Computed values

Compound & Symmetry & Functional & Bulk modulus [GPa] \\
\hline
Be7C2N2 & Fd-3m & r2SCAN+rVV10 & 215 \\